unimolecular rate theory on ωB97M-V//PBE0-D3(BJ) run on gaseous Ru(CH2CHCHCH2)(PhEt), 10 Pa in 100 Pa of N2, PhEt: ethylbenzene (remark: this method missed its lab check on main-group rates; unsure, as CCSD(T) disagrees) finished: log k upper limit (base 10, k in s⁻¹) for total one-step unimolecular decomposition at 100 °C = -22.2, log k upper limit (base 10, k in s⁻¹) for total one-step unimolecular decomposition at 200 °C = -13.3, log k upper limit (base 10, k in s⁻¹) for total one-step unimolecular decomposition at 300 °C = -7.5, log k upper limit (base 10, k in s⁻¹) for total one-step unimolecular decomposition at 400 °C = -3.5, T at which k_uni,max = 0.01 s⁻¹ (upper bound, all one-step unimolecular decomposition channels) = 445 °C
unimolecular rate theory on ωB97M(2)//PBE0-D3(BJ) run on gaseous MoF3, N2 bath gas at 100 Pa, reactant at 10 Pa (remark: the same calculation in ωB97M-V missed its lab check on main-group rates) finished: log k upper limit (base 10, k in s⁻¹) for total one-step unimolecular decomposition at 100 °C = -59.1, log k upper limit (base 10, k in s⁻¹) for total one-step unimolecular decomposition at 200 °C = -43.8, log k upper limit (base 10, k in s⁻¹) for total one-step unimolecular decomposition at 300 °C = -34.0, log k upper limit (base 10, k in s⁻¹) for total one-step unimolecular decomposition at 400 °C = -27.1
unimolecular rate theory on ωB97M-V//PBE0-D3(BJ) run on gaseous CH3CH2CCH, N2 bath gas at 100 Pa, reactant at 10 Pa (remark: this method missed its lab check on main-group rates; faster routes may be missing) finished: log k upper limit (base 10, k in s⁻¹) for total one-step unimolecular decomposition at 100 °C = -27.6, log k upper limit (base 10, k in s⁻¹) for total one-step unimolecular decomposition at 200 °C = -17.8, log k upper limit (base 10, k in s⁻¹) for total one-step unimolecular decomposition at 300 °C = -11.5, log k upper limit (base 10, k in s⁻¹) for total one-step unimolecular decomposition at 400 °C = -7.1, T at which k_uni,max = 0.01 s⁻¹ (upper bound, all one-step unimolecular decomposition channels) = 590 °C
unimolecular rate theory on PBE0-D3(BJ) run on gaseous NH2CH2CH2NH2, N2 bath gas at 100 Pa, reactant at 10 Pa (remark: the same calculation in ωB97M-V missed its lab check on main-group rates) finished: log k upper limit (base 10, k in s⁻¹) for total one-step unimolecular decomposition at 100 °C = -22.4, log k upper limit (base 10, k in s⁻¹) for total one-step unimolecular decomposition at 200 °C = -13.6, log k upper limit (base 10, k in s⁻¹) for total one-step unimolecular decomposition at 300 °C = -8.0, log k upper limit (base 10, k in s⁻¹) for total one-step unimolecular decomposition at 400 °C = -4.1, T at which k_uni,max = 0.01 s⁻¹ (upper bound, all one-step unimolecular decomposition channels) = 475 °C
unimolecular rate theory on ωB97M-V//PBE0-D3(BJ) run on gaseous Ni(PF3)4, N2 bath gas at 100 Pa, reactant at 10 Pa (remark: this method missed its lab check on main-group rates) finished: log k upper limit (base 10, k in s⁻¹) for total one-step unimolecular decomposition at 100 °C = 1.0, log k upper limit (base 10, k in s⁻¹) for total one-step unimolecular decomposition at 200 °C = 5.1, log k upper limit (base 10, k in s⁻¹) for total one-step unimolecular decomposition at 300 °C = 6.4, log k upper limit (base 10, k in s⁻¹) for total one-step unimolecular decomposition at 400 °C = 6.7, T at which k_uni,max = 0.01 s⁻¹ (upper bound, all one-step unimolecular decomposition channels) = 50 °C
unimolecular rate theory on CCSD(T)//PBE0-D3(BJ) run on gaseous NbBr5, N2 bath gas at 100 Pa, reactant at 10 Pa (remark: the same calculation in ωB97M-V missed its lab check on main-group rates) finished: log k upper limit (base 10, k in s⁻¹) for total one-step unimolecular decomposition at 100 °C = -11.8, log k upper limit (base 10, k in s⁻¹) for total one-step unimolecular decomposition at 200 °C = -5.9, log k upper limit (base 10, k in s⁻¹) for total one-step unimolecular decomposition at 300 °C = -2.4, log k upper limit (base 10, k in s⁻¹) for total one-step unimolecular decomposition at 400 °C = -0.1, T at which k_uni,max = 0.01 s⁻¹ (upper bound, all one-step unimolecular decomposition channels) = 315 °C
unimolecular rate theory on ωB97M(2)//PBE0-D3(BJ) run on gaseous CH3N(CH3)CHCH2, N2 bath gas at 100 Pa, reactant at 10 Pa (remark: the same calculation in ωB97M-V missed its lab check on main-group rates; faster routes may be missing) finished: log k upper limit (base 10, k in s⁻¹) for total one-step unimolecular decomposition at 100 °C = -22.6, log k upper limit (base 10, k in s⁻¹) for total one-step unimolecular decomposition at 200 °C = -13.9, log k upper limit (base 10, k in s⁻¹) for total one-step unimolecular decomposition at 300 °C = -8.2, log k upper limit (base 10, k in s⁻¹) for total one-step unimolecular decomposition at 400 °C = -4.2, T at which k_uni,max = 0.01 s⁻¹ (upper bound, all one-step unimolecular decomposition channels) = 470 °C
unimolecular rate theory on CCSD(T)//PBE0-D3(BJ) run on gaseous ZrI4, 10 Pa in 100 Pa of N2 (remark: the same calculation in ωB97M-V missed its lab check on main-group rates) finished: log k upper limit (base 10, k in s⁻¹) for total one-step unimolecular decomposition at 100 °C = -28.9, log k upper limit (base 10, k in s⁻¹) for total one-step unimolecular decomposition at 200 °C = -19.5, log k upper limit (base 10, k in s⁻¹) for total one-step unimolecular decomposition at 300 °C = -13.6, log k upper limit (base 10, k in s⁻¹) for total one-step unimolecular decomposition at 400 °C = -9.6, T at which k_uni,max = 0.01 s⁻¹ (upper bound, all one-step unimolecular decomposition channels) = 765 °C
unimolecular rate theory on r²SCAN-D4//PBE0-D3(BJ) run on gaseous H2O, N2 bath gas at 100 Pa, reactant at 10 Pa (remark: the same calculation in ωB97M-V missed its lab check on main-group rates) finished: log k upper limit (base 10, k in s⁻¹) for total one-step unimolecular decomposition at 100 °C = -58.1, log k upper limit (base 10, k in s⁻¹) for total one-step unimolecular decomposition at 200 °C = -44.1, log k upper limit (base 10, k in s⁻¹) for total one-step unimolecular decomposition at 300 °C = -34.9, log k upper limit (base 10, k in s⁻¹) for total one-step unimolecular decomposition at 400 °C = -28.5
unimolecular rate theory on PBE0-D3(BJ) run on gaseous RuH2(PF3)4, 10 Pa in 100 Pa of N2 (remark: the same calculation in ωB97M-V missed its lab check on main-group rates) finished: log k upper limit (base 10, k in s⁻¹) for total one-step unimolecular decomposition at 100 °C = -5.5, log k upper limit (base 10, k in s⁻¹) for total one-step unimolecular decomposition at 200 °C = -0.8, log k upper limit (base 10, k in s⁻¹) for total one-step unimolecular decomposition at 300 °C = 2.3, log k upper limit (base 10, k in s⁻¹) for total one-step unimolecular decomposition at 400 °C = 4.6, T at which k_uni,max = 0.01 s⁻¹ (upper bound, all one-step unimolecular decomposition channels) = 170 °C
unimolecular rate theory on r²SCAN-D4//PBE0-D3(BJ) run on gaseous CH3CH(CH3)NCCH2, N2 bath gas at 100 Pa, reactant at 10 Pa (remark: the same calculation in ωB97M-V missed its lab check on main-group rates; faster routes may be missing) finished: log k upper limit (base 10, k in s⁻¹) for total one-step unimolecular decomposition at 100 °C = -8.2, log k upper limit (base 10, k in s⁻¹) for total one-step unimolecular decomposition at 200 °C = -2.6, log k upper limit (base 10, k in s⁻¹) for total one-step unimolecular decomposition at 300 °C = 0.7, log k upper limit (base 10, k in s⁻¹) for total one-step unimolecular decomposition at 400 °C = 2.7, T at which k_uni,max = 0.01 s⁻¹ (upper bound, all one-step unimolecular decomposition channels) = 215 °C
unimolecular rate theory on ωB97M-V//PBE0-D3(BJ) run on gaseous CFCOH, N2 bath gas at 100 Pa, reactant at 10 Pa (remark: this method missed its lab check on main-group rates; faster routes may be missing) finished: log k upper limit (base 10, k in s⁻¹) for total one-step unimolecular decomposition at 100 °C = -24.0, log k upper limit (base 10, k in s⁻¹) for total one-step unimolecular decomposition at 200 °C = -16.2, log k upper limit (base 10, k in s⁻¹) for total one-step unimolecular decomposition at 300 °C = -11.3, log k upper limit (base 10, k in s⁻¹) for total one-step unimolecular decomposition at 400 °C = -7.8, T at which k_uni,max = 0.01 s⁻¹ (upper bound, all one-step unimolecular decomposition channels) = 695 °C
unimolecular rate theory on ωB97M-V//PBE0-D3(BJ) run on gaseous CH3CHCHN(CH3)CH3, N2 bath gas at 100 Pa, reactant at 10 Pa (remark: this method missed its lab check on main-group rates; faster routes may be missing) finished: log k upper limit (base 10, k in s⁻¹) for total one-step unimolecular decomposition at 100 °C = -19.7, log k upper limit (base 10, k in s⁻¹) for total one-step unimolecular decomposition at 200 °C = -11.6, log k upper limit (base 10, k in s⁻¹) for total one-step unimolecular decomposition at 300 °C = -6.3, log k upper limit (base 10, k in s⁻¹) for total one-step unimolecular decomposition at 400 °C = -2.5, T at which k_uni,max = 0.01 s⁻¹ (upper bound, all one-step unimolecular decomposition channels) = 420 °C
unimolecular rate theory on ωB97M-V//PBE0-D3(BJ) run on gaseous SiF4, 10 Pa in 100 Pa of N2 (remark: this method missed its lab check on main-group rates) finished: log k upper limit (base 10, k in s⁻¹) for total one-step unimolecular decomposition at 100 °C = -77.4, log k upper limit (base 10, k in s⁻¹) for total one-step unimolecular decomposition at 200 °C = -57.5, log k upper limit (base 10, k in s⁻¹) for total one-step unimolecular decomposition at 300 °C = -44.6, log k upper limit (base 10, k in s⁻¹) for total one-step unimolecular decomposition at 400 °C = -35.7
unimolecular rate theory on PBE0-D3(BJ) run on gaseous WOCl2, N2 bath gas at 100 Pa, reactant at 10 Pa (remark: the same calculation in ωB97M-V missed its lab check on main-group rates; a ground state's spin is unsure) finished: log k upper limit (base 10, k in s⁻¹) for total one-step unimolecular decomposition at 100 °C = -48.4, log k upper limit (base 10, k in s⁻¹) for total one-step unimolecular decomposition at 200 °C = -35.5, log k upper limit (base 10, k in s⁻¹) for total one-step unimolecular decomposition at 300 °C = -27.1, log k upper limit (base 10, k in s⁻¹) for total one-step unimolecular decomposition at 400 °C = -21.3
unimolecular rate theory on r²SCAN-D4//PBE0-D3(BJ) run on gaseous Hdmap, 10 Pa in 100 Pa of N2, Hdmap: 1-dimethylamino-2-propanol (remark: the same calculation in ωB97M-V missed its lab check on main-group rates; faster routes may be missing) finished: log k upper limit (base 10, k in s⁻¹) for total one-step unimolecular decomposition at 100 °C = -20.1, log k upper limit (base 10, k in s⁻¹) for total one-step unimolecular decomposition at 200 °C = -11.5, log k upper limit (base 10, k in s⁻¹) for total one-step unimolecular decomposition at 300 °C = -5.8, log k upper limit (base 10, k in s⁻¹) for total one-step unimolecular decomposition at 400 °C = -1.8, T at which k_uni,max = 0.01 s⁻¹ (upper bound, all one-step unimolecular decomposition channels) = 395 °C